Computed values

Task: estimate the EAM (force field) result for the (10-10) surface of hcp Co [P63/mmc] (6.5 Å film).
Answer: E_surf 2.44 J m-2
Measurements on Co (β (HCP), P63/mmc) find a mean surface energy of 2.1 J/m².

Task: estimate the MACE-MPA-0 (machine-learned potential) result for a (100) slab of α-cristobalite-like CO2 (10.2 Å slab).
Answer: E_surf -0.57 J m-2

Q: What does r²SCAN give for a (110) slab of cubic TaC [F-43m] (5.1 Å slab)?
A: The E_surf is 2.36 J m-2.
Experimentally, TaC (phase not stated) has a mean surface energy of 1.29 J/m² (1373 K).

Q: What does GGA-PBE give for a (001) slab of orthorhombic GaCl2 [Pnna] (4.7 Å slab) (remark: doubtful: it includes the strain energy of another functional's geometry)?
A: The E_surf is 0.02 J m-2.

Task: estimate the GGA-PBEsol result for a (100) slab of tetragonal Bi2Pt [I4/mmm] (5.1 Å slab).
Answer: E_surf 0.81 J m-2

Q: What does GGA-PBEsol give for a (110) slab of cubic HfNF [F-43m] (9.1 Å slab)?
A: The E_surf is 1.16 J m-2.

Task: estimate the PBE+D3 result for a (110) slab of B1 RbBr (4.8 Å slab) (remark: doubtful: it includes the strain energy of another functional's geometry).
Answer: E_surf 0.35 J m-2

Task: estimate the DFT-LDA result for a (110) slab of rock salt NaCl (8.0 Å slab) (remark: doubtful: it includes the strain energy of another functional's geometry).
Answer: E_surf 0.41 J m-2
In experiments on NaCl (Fm-3m), the surface energy is 0.3 J/m² (in air, splitting).

Task: estimate the r²SCAN result for a (100) slab of tetragonal Zn5S4Te [I-4m2] (5.9 Å slab).
Answer: E_surf 0.49 J m-2

Task: estimate the PET-OMat-S (machine-learned potential) result for the (110) surface of CsCl-type SiCo [Pm-3m] (17.7 Å film).
Answer: E_surf 0.82 J m-2

Q: What does MACE-MPA-0 (machine-learned potential) give for the (11-20) surface of SnCd2Se2Te [P-3m1] (6.3 Å film)?
A: The E_surf is 0.34 J m-2.

Q: What does PET-OMat-S (machine-learned potential) give for the (110) surface of B2 AuMg [Pm-3m] (4.6 Å film)?
A: The E_surf is 0.78 J m-2.